Cu (111)/TiB<sub>2</sub> (0001) interface, coincidence cell 4 / r2SCAN+rVV10 / ideal work of separation (W<sub>sep</sub>): 4.27 J/m^2 / smallest cross-interface atomic separation: 2.46 Å / Φ(Cu) − Φ(TiB<sub>2</sub>): -0.151 eV
Mo (110)/CoGe<sub>2</sub> (201) interface / r2SCAN+rVV10 / ideal work of separation (W<sub>sep</sub>): 4.06 J/m^2 / smallest cross-interface atomic separation: 2.45 Å / Φ(Mo) − Φ(CoGe<sub>2</sub>): -0.204 eV
NaMgF<sub>3</sub> (001)/PbTi<sub>3</sub>O<sub>7</sub> (100) interface / r2SCAN+rVV10 / ideal work of separation (W<sub>sep</sub>): 0.584 J/m^2 / smallest cross-interface atomic separation: 2.12 Å / dipole-induced potential shift at the interface: 0.318 eV
Si/Si0.375Ge0.625 on Si0.75Ge0.25(001) / HSE06 + spin-orbit coupling / CBO (Si<sub>0.375</sub>Ge<sub>0.625</sub> relative to Si): 0.384 eV / VBO (Si relative to Si<sub>0.375</sub>Ge<sub>0.625</sub>): -0.531 eV / calculated energy gap of Si: 0.961 eV / calculated energy gap of Si<sub>0.375</sub>Ge<sub>0.625</sub>: 0.814 eV
ZnO (0001)A on top of MgBr<sub>2</sub> (0001) / r2SCAN+rVV10 with HSE06 band edges / VBO (ZnO relative to MgBr<sub>2</sub>): -0.270 eV / CBO (ZnO relative to MgBr<sub>2</sub>): -3.21 eV
BaF<sub>2</sub> (110)/cubic C (110) interface, coincidence cell 2 / r2SCAN+rVV10 / smallest cross-interface atomic separation: 2.95 Å
P4/nmm LiOH(001) on P213 ZrOS(100) / r2SCAN+rVV10 with HSE06 band edges / VBO (LiOH relative to ZrOS): -3.07 eV / CBO (LiOH relative to ZrOS): -0.363 eV
LiPb (11-20)/hexagonal BN (0001) interface / r2SCAN+rVV10 (remark: this method failed a lab check: work of separation) / ideal work of separation (W<sub>sep</sub>): 0.295 J/m^2
P-3m1 MgBr2(0001) on P-3m1 MgAl2C2(0001) / r2SCAN+rVV10 with HSE06 band edges / VBO (MgBr<sub>2</sub> relative to MgAl<sub>2</sub>C<sub>2</sub>): -3.84 eV / CBO (MgBr<sub>2</sub> relative to MgAl<sub>2</sub>C<sub>2</sub>): -0.909 eV
IrO<sub>2</sub> (110)/BaF<sub>2</sub> (111) interface, coincidence cell 2 / r2SCAN+rVV10 / smallest cross-interface atomic separation: 2.00 Å / dipole-induced potential shift at the interface: 1.34 eV
MoSe2 on InSe / r2SCAN+rVV10 / interlayer binding energy: 14.2 meV/Å^2 / interfacial distance: 3.52 Å / interface dipole (ID): -0.0168 eV
monoclinic Ta<sub>7</sub>C<sub>3</sub> [C2/m, #12] / r²SCAN / net magnetization: 0.00 Bohr magnetons per atom
trigonal TiNi<sub>9</sub>Ge<sub>2</sub> [P-3m1, #164] / r²SCAN / mass per unit volume: 8.96 g/cm³ / atomisation energy per atom: 4.82 eV/atom / density of states at the Fermi energy: 0.415 per eV per atom
I4/mmm Ba2SnO4(001) on F-43m GaAs(100) / r2SCAN+rVV10 with HSE06 band edges / VBO (Ba<sub>2</sub>SnO<sub>4</sub> relative to GaAs): -3.04 eV / CBO (Ba<sub>2</sub>SnO<sub>4</sub> relative to GaAs): 0.0773 eV
perovskite CaSnO<sub>3</sub> (010) on top of monoclinic Al<sub>2</sub>O<sub>3</sub> (100) / r2SCAN+rVV10 with HSE06 band edges / VBO (CaSnO<sub>3</sub> relative to Al<sub>2</sub>O<sub>3</sub>): 0.0576 eV / CBO (CaSnO<sub>3</sub> relative to Al<sub>2</sub>O<sub>3</sub>): -2.37 eV
Ti<sub>2</sub>AlC (0001) contact on GaAs (111)B / r2SCAN+rVV10 with HSE06 band edges (remark: this method failed a lab check: a barrier's change between two metals on one substrate) / electron barrier height: 0.772 eV / hole barrier height: 0.533 eV